{"formula": "Hf₂Zr₂N₃", "sg": "R3m, No. 160", "xc": "vdW-DF-cx", "remark": "doubtful: the average over energy may be far from the value at the Fermi level itself, and can even change the other way", "density of states within about 0.4 eV of the Fermi level [states/eV per atom]": 0.431}
{"formula": "SnSi₂CGe₂", "sg": "P1, No. 1", "case": "Ga(Sn) defect (next to 2 C and 2 Ge), 1 in 6", "xc": "DFT-PBEsol", "density of states within about 0.4 eV of the Fermi level [states/eV per atom]": 0.171}
{"formula": "TiMoAl₁₀", "sg": "P312, No. 149", "xc": "DFT-PBEsol", "remark": "doubtful", "density of states within about 0.4 eV of the Fermi level [states/eV per atom]": 0.479}
{"formula": "MgAl₂", "sg": "P3̄m1, No. 164", "case": "Al(Mg)× defect, 27-atom cell", "xc": "DFT (LDA)", "remark": "doubtful", "density of states within about 0.4 eV of the Fermi level [states/eV per atom]": 0.372}
{"formula": "LiAc₄HgGe₂", "sg": "R3̄m, No. 166", "case": "Ba(Ac) defect (8-fold site), 25% Ba", "xc": "rev-vdW-DF2", "density of states within about 0.4 eV of the Fermi level [states/eV per atom]": 0.801}
{"formula": "ordered Ta₀.₈Nb₀.₂C", "sg": "R3̄m, No. 166", "case": "Hf(Ta) defect (site 2 of 2), 8.33% Hf", "xc": "DFT-PBEsol", "density of states within about 0.4 eV of the Fermi level [states/eV per atom]": 0.307}
{"formula": "Nb2C", "sg": "Pnma", "case": "neutral Nb interstitial, 24-atom cell", "xc": "WC", "density of states within about 0.4 eV of the Fermi level [states/eV per atom]": 0.480}
{"formula": "Al₁₃Os₄", "sg": "C2/m, No. 12", "xc": "DFT-PBEsol", "density of states within about 0.4 eV of the Fermi level [states/eV per atom]": 0.253}
{"formula": "Fe₆CoPdNi₂", "sg": "P4mm, No. 99", "case": "Ga(Fe) defect (site 6 of 6), 8.33% Ga", "xc": "DFT-PBEsol", "density of states within about 0.4 eV of the Fermi level [states/eV per atom]": 0.908, "spin polarisation near the Fermi level [%]": -35.43, "net spin moment of the cell [μB]": 33.98, "largest spin moment on one atom [μB]": 2.720}
{"formula": "copper(I) sulfide (Cu₂S)", "sg": "I4₁/amd, No. 141", "case": "P(S) defect, under +0.75% of biaxial strain in the (001) plane, 1 in 8", "xc": "DFT-PBE", "remark": "doubtful", "density of states within about 0.4 eV of the Fermi level [states/eV per atom]": 0.183}
{"formula": "Ta₂NbVN₄", "sg": "P3m1, No. 156", "case": "W(Nb) defect (site 2 of 2), 16.7% W", "xc": "DFT-PBEsol", "density of states within about 0.4 eV of the Fermi level [states/eV per atom]": 0.260}
{"formula": "molybdenum (Mo)", "case": "W(Mo) defect, 3.12% W", "xc": "DFT-PBEsol", "density of states within about 0.4 eV of the Fermi level [states/eV per atom]": 0.633}